DFT results

## NaCl-type potassium iodide
RPBE results
incompressibility: 8 GPa
measured: bulk modulus = 11.7 GPa (rocksalt, 293 K)

## FeV2O4 in Fd-3m
optB86b-vdW results
incompressibility: 191 GPa

## scheelite-type calcium molybdate
HSE06 results
incompressibility: 78 GPa
measured: bulk modulus = 81.5 GPa (powellite (scheelite type), K' fixed at 4, high-pressure X-ray diffraction)

## cubic strontium titanium oxide
SCAN results
incompressibility: 194 GPa
measured: bulk modulus = 176 GPa (298 K, isothermal)

## cubic perovskite KMnF3 in Pm-3m
revTPSS results
incompressibility: 64 GPa
measured: bulk modulus = 64.89 GPa (perovskite, single crystal, 298 K, adiabatic, ultrasonic pulse)

## jadarite NaLiHSiB₃O₈
r2SCAN+D4 results
incompressibility: 59 GPa

## chalcopyrite zinc tin arsenide
optB88-vdW results
incompressibility: 54 GPa

## PdCrO2 in R-3m
r2SCAN+D3, Reuss's bound, as under hydrostatic pressure results
incompressibility: 181 GPa